SrSc$_{2}$HfO$_{6}$ (Imm2) was studied in SevenNet-0 (machine-learned potential), where its lowest optical phonon frequency at Γ (imaginary shown as negative) equals -97.82 cm-1.